Computed values

r²SCAN+rVV10 gives α-cesium lead iodide (Pm-3m) a principal EFG component V<sub>zz</sub> at the Cs site of 0.00 ×10²¹ V/m², a principal EFG component V<sub>zz</sub> at the Pb site of 0.00 ×10²¹ V/m², a principal EFG component V<sub>zz</sub> at the I site of 32.5 ×10²¹ V/m², an EFG asymmetry (I) of 0.00, an I NQCC (absolute value) of 541 MHz and a highest nuclear quadrupole resonance frequency of iodine of 162 MHz.
DFT (r2SCAN) predicts that La3AuAl3Ge2 (P-62m) has a real part of the dielectric function at 633 nm of 4.0 and an imaginary part of the relative permittivity at 633 nm of 24.